DFT results

crystal & symmetry & case & theory & remark & mean electron mass [electron masses] & measured \\
\hline
hexagonal diamond Si & P63/mmc & +2.25% shear strain between [0001] and [1-100] & MS0 & doubtful & 0.29 & unstrained Si (phase not stated): electron mass 0.19 m_e (lowest value of the anisotropic mass) \\
Pb2GeI6 & R-3m & - & LDA & - & 0.37 & - \\
C$_{2}$H$_{4}$N$_{2}$S$_{2}$ & P2$_{1}$/c & - & HSE06+D3 & - & 1.14 & - \\
Hf$_{2}$PtSe$_{6}$ & R-3 & - & rev-vdW-DF2 & - & 0.55 & - \\
BeAs$_{2}$ & C2/c & +0.8% (001) biaxial strain & PBEsol & doubtful: the gap is so narrow that the bands may be inverted & 0.11 & - \\
CsScS$_{2}$ & P6$_{3}$/mmc & - & PBEsol & - & 0.52 & - \\
vacancy-ordered double perovskite Rb2PtCl6 & Fm-3m & +1% biaxial strain in the (001) plane, other dimensions held & r²SCAN & doubtful & 0.78 & - \\
PbV$_{2}$O$_{6}$ (lead metavanadate) & P-31m & - & r²SCAN & doubtful & 2.03 & - \\
Ba2SnTe3 & C2/c & -1.5% biaxial strain in the (001) plane & PBEsol & doubtful & 0.52 & - \\
CsIO$_{3}$ (cesium iodate) & R3m & -0.8% (0001) biaxial strain & mBJ & - & 0.63 & - \\
Pb$_{3}$HgS$_{3}$Se & R3m & - & r²SCAN & doubtful: the k-points may have missed a band edge, or a crossing of bands & 0.24 & - \\
ordered Sn$_{0.2}$Ge$_{0.2}$Si$_{0.6}$ & Imm2 & - & r²SCAN & doubtful & 0.27 & - \\
perovskite magnesium metagermanate & Pnma & - & r²SCAN & - & 0.40 & - \\
VNO$_{2}$F$_{6}$ & Cmmm & - & r²SCAN-L & doubtful & 7.01 & - \\
CIN & R3m & at 2 GPa & rVV10 & - & 0.87 & - \\
AgCNS & C2/c & uniaxial [100] strain of +3%, laterally clamped & r²SCAN & - & 0.95 & - \\
CsNaInBi & R3m & - & optB86b-vdW & - & 0.34 & - \\
Ba$_{2}$AuO$_{2}$Br & R-3m & - & LDA & - & 0.65 & - \\
Sr2CdZnO2Se2 & P3m1 & - & PBEsol & - & 0.18 & - \\
MgAgInTe$_{3}$ & Cm & - & TASK & - & 0.20 & - \\
ScPO4 & P6222 & - & LAK & - & 0.60 & - \\
C6H6N2O2Te & P-1 & at 1.5 GPa & r²SCAN+D4+SOC & - & 2.39 & - \\
BaIn$_{2}$SnO$_{6}$ & R-3 & - & r²SCAN+rVV10 & - & 0.34 & - \\
Ga$_{2}$BN$_{3}$ & Imm2 & at 7.5 GPa & revTPSS & - & 0.28 & - \\
AlGaS$_{2}$Se & Cmc2$_{1}$ & +0.8% (010) biaxial strain & GLLB-SC & - & 0.44 & - \\
Li6Pb4TaNbN8 & C2 & - & PBEsol & - & 0.63 & - \\
C$_{10}$H$_{7}$F$_{2}$N$_{3}$O & P-1 & at 2 GPa & r²SCAN+D3(BJ) & doubtful & 9.17 & - \\
Ga$_{2}$AlP$_{3}$ & Cm & +1% (010) biaxial strain & r²SCAN & - & 0.29 & - \\
ordered ZrS$_{1.5}$Se$_{0.5}$ & Pm & - & LDA & - & 0.55 & - \\
C$_{6}$H$_{8}$N$_{8}$O$_{8}$ & C2/m & at 3 GPa & rVV10 & - & 1.31 & - \\
C$_{4}$Br$_{2}$F$_{6}$Te & C2/c & - & vdW-DF2 & - & 2.39 & - \\
Cs$_{4}$WO$_{5}$ & I4 & - & HSE06 & - & 0.53 & - \\